HSEsol predicts that Na2TlCl5 (space group Cmcm) has a net magnetic moment μ of 0.0 μ_B/atom.